crystal  symmetry  case  method  remark  result
triclinic In3Al2P4Sb  No. 1  Al(i)^× defect, 30-atom simulation cell  PBEsol  -  displacement d_max of the most displaced host atom 0.818 Å
orthorhombic InAg2Sb  No. 25  -  LDA  doubtful: the cell and its end members may not have kept one structure  ΔE_mix vs. Pmm2 Ag3Sb and Pmm2 In3Sb 36.32 meV atom⁻¹